the product complex of the gas-phase ligand exchange RhF6 + Al(CH3)3 → Rh(CH3)F5 + Al(CH3)2F, quartet by ωB97M-V//ωB97X-D3(BJ) (remark: not checked against measurements) -> ΔH(298 K) relative to separated reactants -694.1 kJ mol⁻¹
pristine C54-TiSi₂(001), reaction BuPO3H2 → O2P(OH)Bu* + H* (by O-H scission; BuPO3H2 = butylphosphonic acid), surface cell area 1.57 nm², p = 10 Pa by transition-state theory on rev-vdW-DF2//r2SCAN+rVV10 (remark: this method missed its lab check on sticking probabilities; assumes that the H is carried off; other bonds change too; the slab has a lower form) -> log10 of the net turnover frequency in s⁻¹ at 150 °C, neglecting competing reactions 4.3, log10 of the net turnover frequency in s⁻¹ at 250 °C, neglecting competing reactions 4.3, log10 of the net turnover frequency in s⁻¹ at 350 °C, neglecting competing reactions 4.3, log10 of the net turnover frequency in s⁻¹ at 450 °C, neglecting competing reactions 4.2